When ordered Cs₁.₅Rb₀.₅GeCl₃Br [Amm2] is calculated with HSE06 hybrid DFT, the mean distance from Rb to its 9 nearest neighbours is 3.596 Å.